Crystal & Space group & Case & Method & d$_{min}$(La–La) [angstrom] & Smallest separation between any lanthanum atom and its nearest aluminum neighbour [angstrom] & d$_{min}$(Al–Al) [angstrom] \\
\hline
LaAl$_2$ & Fd$\bar{3}$m & randomly distributed La vacancies, 5.9 defects per 100 lattice sites, i.e. 18% of the La sublattice & GGA-PBEsol & 3.38 & 3.15 & 2.73 \\